Calculations on the (110) surface of RuIr2NiAl4 in P4mm (6.3 Å film) with r2SCAN yield an average nearest-neighbor distance of 2.513 angstrom, a distance between the top and bottom atomic planes of the slab of 4.426 angstrom and a shortest interatomic contact of 2.390 angstrom.

Calculations on $\mathrm{Bi_{Sb}}$ in Sc$_4$Ge$_2$Sb in I$\bar{4}$2d (1/4 substitution) with HSE06 yield a DOS within ~0.4 eV of E$_F$ of 0.644 states/eV per atom.

Calculations on $\mathrm{Vac_{Fr}}^{0}$ in Fr$_2$HCl in R$\bar{3}$m (28-site supercell) with r²SCAN+D3(BJ)-ATM yield a M$_{tot}$ per cell of 1 μB and a maximum spin magnetic moment on a single atom of 0.208 μB.

Calculations on Ni$_3$PdAu$_2$Zn$_2$ in Fmmm with r2SCAN yield a v$_L$ (polycrystal) of 4.508 km/s, an isotropic aggregate V$_S$ of 2.205 km/s and a Debye temperature from elastic wave velocities of 309.8 K.

With LDA, we obtain for InBN$_2$ in I$\bar{4}$2d (remark: doubtful) a hole conductivity effective mass (directional harmonic mean) of 0.506 m_0.

With PBEsol, we obtain for $\mathrm{Se_{Te}}^{0}$ in Y$_8$SiTe$_3$Se$_3$ in R$\bar{3}$m (30-site supercell) a DOS within ~0.4 eV of E$_F$ of 0.463 states/eV per atom.

Calculations on $\mathrm{Vac_{Zn}}^{0}$ in Cd$_2$HgZnSe$_4$ in P$\bar{4}$m2 (pure-element reservoirs, 32-atom supercell) with mBEEF yield a defect formation enthalpy ΔH$_f$ of 3.53 eV.

Calculations on In$_3$As$_2$P in Cmc2$_1$ with PET-OMat-S+D3(BJ) (machine-learned potential) yield a formation energy from the elements of -0.17 eV atom⁻¹.

With AM05, we obtain for $\mathrm{Vac_{Ir}}^{0}$ in MgFeIr$_2$ in P4/mmm (pure-element reservoirs, 32-atom supercell) (remark: doubtful: it includes the strain energy of another functional's geometry) a defect formation enthalpy ΔH$_f$ of 2.06 eV.

Calculations on a neutral S-on-Te antisite (S_Te) (site 1 of 2) in ordered ZnS0.25Se0.25Te0.5 in R3m (32-atom supercell, referenced to the pure elements) with PBEsol yield a defect formation enthalpy ΔH$_f$ of -0.79 eV.

Calculations on the (110) surface plane of TaNi$_4$Al$_5$ in P4/mmm (thickness t = 8.0 Å) with PET-OMat-S (machine-learned potential) yield a γ$_{surf}$ of 1.68 J/m2.

With r2SCAN, we obtain for Si$_8$C$_7$Ge in Pmm2 a DOS within ~0.4 eV of E$_F$ of 0.062 states/eV per atom.

Calculations on NbHfBa2O6 in I4/mmm with r²SCAN-L yield a DOS within ~0.4 eV of E$_F$ of 0.262 states/eV per atom.

Calculations on SrTe$_2$ in I4/mcm with PBEsol yield an atomic volume of 33.4 Å^3/atom.

With r2SCAN, we obtain for the (100) surface plane of InGa$_2$Al$_3$P$_6$ in C2 (thickness t = 17.6 Å) a γ$_{surf}$ of 0.95 J/m2.

With PBEsol, we obtain for W$_3$MoC$_4$ in P$\bar{6}$m2 an atomic volume of 10.3 Å^3/atom.